DFT results

With r2SCAN, we obtain for a Li-on-Dy substitution in bixbyite Dy2O3 (Wyckoff 8a site, 6-fold coordinated by O, mean neighbour distance 2.28 Å) (remark: this charge state isn't settled) a Bader charge on Li for defect charge state q = +2 of 0.90 e, a Bader charge on Li for defect charge state q = +1 of 0.90 e and a Bader charge on Li for defect charge state q = -2 of 0.93 e.
Calculations on a Li-on-Ga substitution in ordered Ga0.75Al0.25P (P-43m) (ordered alloy) with r2SCAN yield a Bader charge on Li for defect charge state q = -1 of 0.85 e and a Bader charge on Li for defect charge state q = -2 of 0.85 e.